At the r²SCAN level, ThLiSb2 [No. 139] shows a charge-current spin polarization Pj (majority spin positive) of 0.00 %, a minimum plasma frequency over all directions of 1.17 eV, a largest r2SCAN plasma frequency ωp over all directions of 3.93 eV, a bulk resistivity times mean free path, ρ0λ of 28.0 10⁻¹⁶ Ω m², a minimum ρλ over the transport axes of 20.0 10⁻¹⁶ Ω m² and a ρ0λ along the worst transport axis of 140.0 10⁻¹⁶ Ω m².

At the r²SCAN level, Zn3Ag [No. 194] shows a charge-current spin polarization Pj (majority spin positive) of 0.00 %, a minimum plasma frequency over all directions of 8.84 eV, a free-carrier plasma frequency along the direction where it is highest of 8.86 eV, a bulk resistivity times mean free path, ρ0λ of 9.4 10⁻¹⁶ Ω m², a minimum ρλ over the transport axes of 9.2 10⁻¹⁶ Ω m² and a ρ0λ along the worst transport axis of 9.5 10⁻¹⁶ Ω m².

At the r²SCAN level, Na7CN2 [P4/mmm] shows a charge-current spin polarization Pj (majority spin positive) of 0.00 %, a minimum plasma frequency over all directions of 1.15 eV, a free-carrier plasma frequency along the direction where it is highest of 4.65 eV, a bulk resistivity times mean free path, ρ0λ of 26.6 10⁻¹⁶ Ω m², a minimum ρλ over the transport axes of 18.4 10⁻¹⁶ Ω m² and a ρ0λ along the worst transport axis of 224.7 10⁻¹⁶ Ω m².

At the r²SCAN level, HfZrN2 [P63/mmc] shows a charge-current spin polarization Pj (majority spin positive) of 0.00 %, a minimum plasma frequency over all directions of 1.39 eV, a free-carrier plasma frequency along the direction where it is highest of 2.35 eV, a bulk resistivity times mean free path, ρ0λ of 81.5 10⁻¹⁶ Ω m², a minimum ρλ over the transport axes of 54.1 10⁻¹⁶ Ω m² and a ρ0λ along the worst transport axis of 108.9 10⁻¹⁶ Ω m².

According to r2SCAN+rVV10, Cu2Ag2Sn [R-3m] has a charge-current spin polarization Pj (majority spin positive) of 0.00 %, an rms electron velocity at the Fermi level of 12.41 10⁵ m/s, a minimum plasma frequency over all directions of 6.45 eV, a bulk resistivity times mean free path, ρ0λ of 10.5 10⁻¹⁶ Ω m², a minimum ρλ over the transport axes of 9.1 10⁻¹⁶ Ω m² and a ρ0λ along the worst transport axis of 15.4 10⁻¹⁶ Ω m².

According to r2SCAN+rVV10, In2IrLi [No. 225] has a charge-current spin polarization Pj (majority spin positive) of 0.00 %, an rms electron velocity at the Fermi level of 9.80 10⁵ m/s, a minimum plasma frequency over all directions of 7.18 eV, a bulk resistivity times mean free path, ρ0λ of 9.6 10⁻¹⁶ Ω m², a minimum ρλ over the transport axes of 9.6 10⁻¹⁶ Ω m² and a ρ0λ along the worst transport axis of 9.6 10⁻¹⁶ Ω m².

At the r²SCAN level, Zr5BrCl3 [No. 156] shows a charge-current spin polarization Pj (majority spin positive) of 0.00 %, a minimum plasma frequency over all directions of 0.00 eV, a free-carrier plasma frequency along the direction where it is highest of 2.11 eV, a bulk resistivity times mean free path, ρ0λ of 56.8 10⁻¹⁶ Ω m², a minimum ρλ over the transport axes of 37.9 10⁻¹⁶ Ω m² and an rms electron velocity at the Fermi level of 3.22 10⁵ m/s.

At the r²SCAN level, GaBe2N [No. 194] shows a charge-current spin polarization Pj (majority spin positive) of 0.00 %, a minimum plasma frequency over all directions of 3.30 eV, a free-carrier plasma frequency along the direction where it is highest of 7.39 eV, a bulk resistivity times mean free path, ρ0λ of 12.3 10⁻¹⁶ Ω m², a minimum ρλ over the transport axes of 9.8 10⁻¹⁶ Ω m² and a ρ0λ along the worst transport axis of 25.3 10⁻¹⁶ Ω m².

At the r2SCAN+rVV10 level, Lu3Se2S2 [No. 65] shows a charge-current spin polarization Pj (majority spin positive) of 0.00 %, an rms electron velocity at the Fermi level of 8.30 10⁵ m/s, a minimum plasma frequency over all directions of 3.41 eV, a bulk resistivity times mean free path, ρ0λ of 26.0 10⁻¹⁶ Ω m², a minimum ρλ over the transport axes of 23.4 10⁻¹⁶ Ω m² and a ρ0λ along the worst transport axis of 32.1 10⁻¹⁶ Ω m².

According to r²SCAN, BiSc4S2 [No. 63] has a charge-current spin polarization Pj (majority spin positive) of 0.00 %, a minimum plasma frequency over all directions of 1.77 eV, a free-carrier plasma frequency along the direction where it is highest of 2.42 eV, a bulk resistivity times mean free path, ρ0λ of 35.6 10⁻¹⁶ Ω m², a minimum ρλ over the transport axes of 27.3 10⁻¹⁶ Ω m² and a ρ0λ along the worst transport axis of 51.8 10⁻¹⁶ Ω m².

According to r2SCAN+rVV10, SbI2 [No. 227] has a charge-current spin polarization Pj (majority spin positive) of 0.00 %, an rms electron velocity at the Fermi level of 3.25 10⁵ m/s, a minimum plasma frequency over all directions of 1.89 eV, a bulk resistivity times mean free path, ρ0λ of 47.7 10⁻¹⁶ Ω m², a minimum ρλ over the transport axes of 47.7 10⁻¹⁶ Ω m² and a ρ0λ along the worst transport axis of 47.7 10⁻¹⁶ Ω m².

According to r²SCAN, TaHf3C4 [No. 166] has a charge-current spin polarization Pj (majority spin positive) of 0.00 %, a minimum plasma frequency over all directions of 4.60 eV, a free-carrier plasma frequency along the direction where it is highest of 5.04 eV, a bulk resistivity times mean free path, ρ0λ of 15.6 10⁻¹⁶ Ω m², a minimum ρλ over the transport axes of 14.6 10⁻¹⁶ Ω m² and a ρ0λ along the worst transport axis of 18.0 10⁻¹⁶ Ω m².

At the r²SCAN level, Zn3GaAl4 [R-3m] shows a charge-current spin polarization Pj (majority spin positive) of 0.00 %, a minimum plasma frequency over all directions of 10.31 eV, a free-carrier plasma frequency along the direction where it is highest of 11.00 eV, a bulk resistivity times mean free path, ρ0λ of 6.6 10⁻¹⁶ Ω m², a minimum ρλ over the transport axes of 6.3 10⁻¹⁶ Ω m² and a ρ0λ along the worst transport axis of 6.8 10⁻¹⁶ Ω m².

According to r²SCAN, CsCl-type AlRu has a charge-current spin polarization Pj (majority spin positive) of 0.00 %, a minimum plasma frequency over all directions of 8.03 eV, a free-carrier plasma frequency along the direction where it is highest of 8.03 eV, a bulk resistivity times mean free path, ρ0λ of 5.6 10⁻¹⁶ Ω m², a minimum ρλ over the transport axes of 5.6 10⁻¹⁶ Ω m² and a ρ0λ along the worst transport axis of 5.6 10⁻¹⁶ Ω m².

At the r2SCAN+rVV10 level, Ru2YSi2 [No. 139] shows a charge-current spin polarization Pj (majority spin positive) of 0.00 %, an rms electron velocity at the Fermi level of 5.88 10⁵ m/s, a minimum plasma frequency over all directions of 4.28 eV, a bulk resistivity times mean free path, ρ0λ of 13.2 10⁻¹⁶ Ω m², a minimum ρλ over the transport axes of 9.8 10⁻¹⁶ Ω m² and a ρ0λ along the worst transport axis of 16.0 10⁻¹⁶ Ω m².

At the r²SCAN level, Be8Si3 [No. 72] shows a charge-current spin polarization Pj (majority spin positive) of 0.00 %, a minimum plasma frequency over all directions of 5.03 eV, a free-carrier plasma frequency along the direction where it is highest of 7.69 eV, a bulk resistivity times mean free path, ρ0λ of 10.3 10⁻¹⁶ Ω m², a minimum ρλ over the transport axes of 7.0 10⁻¹⁶ Ω m² and a ρ0λ along the worst transport axis of 13.7 10⁻¹⁶ Ω m².

According to r2SCAN+rVV10, ordered In0.8Al0.2 [No. 87] has a charge-current spin polarization Pj (majority spin positive) of 0.00 %, an rms electron velocity at the Fermi level of 14.91 10⁵ m/s, a minimum plasma frequency over all directions of 9.88 eV, a bulk resistivity times mean free path, ρ0λ of 7.7 10⁻¹⁶ Ω m², a minimum ρλ over the transport axes of 7.5 10⁻¹⁶ Ω m² and a ρ0λ along the worst transport axis of 7.8 10⁻¹⁶ Ω m².

According to r²SCAN, MgAg4Cd3 [Im-3m] has a charge-current spin polarization Pj (majority spin positive) of 0.00 %, a minimum plasma frequency over all directions of 8.50 eV, a free-carrier plasma frequency along the direction where it is highest of 8.50 eV, a bulk resistivity times mean free path, ρ0λ of 9.9 10⁻¹⁶ Ω m², a minimum ρλ over the transport axes of 9.9 10⁻¹⁶ Ω m² and a ρ0λ along the worst transport axis of 9.9 10⁻¹⁶ Ω m².

At the r²SCAN level, MoYN2 [No. 62] shows a charge-current spin polarization Pj (majority spin positive) of 0.00 %, a minimum plasma frequency over all directions of 1.65 eV, a free-carrier plasma frequency along the direction where it is highest of 2.34 eV, a bulk resistivity times mean free path, ρ0λ of 68.0 10⁻¹⁶ Ω m², a minimum ρλ over the transport axes of 48.4 10⁻¹⁶ Ω m² and a ρ0λ along the worst transport axis of 87.0 10⁻¹⁶ Ω m².

At the r²SCAN level, Re3MoC2 [No. 187] shows a charge-current spin polarization Pj (majority spin positive) of 0.00 %, a minimum plasma frequency over all directions of 3.73 eV, a free-carrier plasma frequency along the direction where it is highest of 4.41 eV, a bulk resistivity times mean free path, ρ0λ of 15.6 10⁻¹⁶ Ω m², a minimum ρλ over the transport axes of 14.4 10⁻¹⁶ Ω m² and a ρ0λ along the worst transport axis of 18.9 10⁻¹⁶ Ω m².

According to r2SCAN+rVV10, InTe3 [No. 229] has a charge-current spin polarization Pj (majority spin positive) of 0.00 %, an rms electron velocity at the Fermi level of 12.35 10⁵ m/s, a minimum plasma frequency over all directions of 7.65 eV, a bulk resistivity times mean free path, ρ0λ of 11.1 10⁻¹⁶ Ω m², a minimum ρλ over the transport axes of 11.1 10⁻¹⁶ Ω m² and a ρ0λ along the worst transport axis of 11.1 10⁻¹⁶ Ω m².

At the r²SCAN level, Ag3Ti4 [No. 139] shows a charge-current spin polarization Pj (majority spin positive) of 0.00 %, a minimum plasma frequency over all directions of 4.03 eV, a free-carrier plasma frequency along the direction where it is highest of 4.15 eV, a bulk resistivity times mean free path, ρ0λ of 15.7 10⁻¹⁶ Ω m², a minimum ρλ over the transport axes of 13.0 10⁻¹⁶ Ω m² and a ρ0λ along the worst transport axis of 17.5 10⁻¹⁶ Ω m².

According to r²SCAN, Os2Pa [No. 227] has a charge-current spin polarization Pj (majority spin positive) of 0.00 %, a minimum plasma frequency over all directions of 3.80 eV, a free-carrier plasma frequency along the direction where it is highest of 3.80 eV, a bulk resistivity times mean free path, ρ0λ of 8.5 10⁻¹⁶ Ω m², a minimum ρλ over the transport axes of 8.5 10⁻¹⁶ Ω m² and a ρ0λ along the worst transport axis of 8.5 10⁻¹⁶ Ω m².

At the r²SCAN level, AlS2 [R3m] shows a charge-current spin polarization Pj (majority spin positive) of 0.00 %, a minimum plasma frequency over all directions of 2.31 eV, a free-carrier plasma frequency along the direction where it is highest of 7.00 eV, a bulk resistivity times mean free path, ρ0λ of 14.8 10⁻¹⁶ Ω m², a minimum ρλ over the transport axes of 7.2 10⁻¹⁶ Ω m² and a ρ0λ along the worst transport axis of 32.1 10⁻¹⁶ Ω m².